Fe3GaO6 in R3
functional: GGA-PBEsol
maximum spin magnetic moment on a single atom: 3.736 μB

CoRe₂Si in #216
functional: HSE03
maximum spin magnetic moment on a single atom: 1.878 μB